{"formula": "Ba2CdN2", "sg": "I4/mmm", "case": "under uniaxial strain of +1% in the [110] direction, other dimensions fixed", "xc": "HSE06@PBE", "computed band gap [eV]": 1.12}
{"formula": "PtNi7B4", "sg": "Cmm2", "xc": "LDA", "computed band gap [eV]": 0.00}
{"formula": "K2HgSiTe4", "sg": "P42/mcm", "case": "P-42m order with 0% unlike pairs", "xc": "HSE06", "computed band gap [eV]": 0.63}
{"formula": "Sc4FeZn", "sg": "P4/mmm", "case": "on the lattice of Ti4FeZn", "xc": "r²SCAN", "computed band gap [eV]": 0.00}